Calculated properties

[r²SCAN] Hf3NZr (Cm, No. 8), isolated Ca solute atom: heat of solution of Ca = 1.64 eV, heat of solution of Ca at saturation = 1.64 eV, change of volume by one atom of Ca = 6.0 Å³
[GGA-PBEsol] Hf3N4Zr2 (C2/m, No. 12), isolated Ca solute atom: heat of solution of Ca = 0.86 eV, heat of solution of Ca at saturation = 0.86 eV, change of volume by one atom of Ca = 3.9 Å³
[r²SCAN] Sc2Hf3N4 (P-3m1), dilute Ca solute: heat of solution of Ca = 0.91 eV, heat of solution of Ca at saturation = 0.91 eV, change of volume by one atom of Ca = 3.8 Å³
[r²SCAN] Ti4BN2 (Cmcm), dilute Ca solute: heat of solution of Ca = 2.22 eV, heat of solution of Ca at saturation = 2.22 eV, change of volume by one atom of Ca = 8.7 Å³
[r²SCAN] NbRe (Cmmm), dilute Ca solute: heat of solution of Ca = 2.73 eV, heat of solution of Ca at saturation = 2.73 eV, change of volume by one atom of Ca = 3.5 Å³
[r²SCAN] Hf6N (P-31m), dilute Ca solute: heat of solution of Ca = 1.80 eV, heat of solution of Ca at saturation = 1.80 eV, change of volume by one atom of Ca = 6.6 Å³
[r²SCAN] AlC3Zr4 (P6_3/mmc, No. 194), isolated Ca solute atom: heat of solution of Ca = 0.92 eV, heat of solution of Ca at saturation = 0.96 eV, change of volume by one atom of Ca = 5.9 Å³
[r²SCAN] Ta3AlC2 (P63/mmc), dilute Ca solute: heat of solution of Ca = 1.49 eV, heat of solution of Ca at saturation = 2.19 eV, change of volume by one atom of Ca = 8.0 Å³
[r²SCAN] YZrRu2 (P4/mmm), dilute Ca solute: heat of solution of Ca = 0.97 eV, heat of solution of Ca at saturation = 0.97 eV, change of volume by one atom of Ca = -1.0 Å³
[r²SCAN] MgZr3N4 (I4/mmm), dilute Ca solute: heat of solution of Ca = -1.82 eV, heat of solution of Ca at saturation = 0.36 eV, change of volume by one atom of Ca = 5.6 Å³
[r²SCAN] B19 IrMo, isolated Ca solute atom: heat of solution of Ca = 2.29 eV, heat of solution of Ca at saturation = 2.84 eV, change of volume by one atom of Ca = 6.8 Å³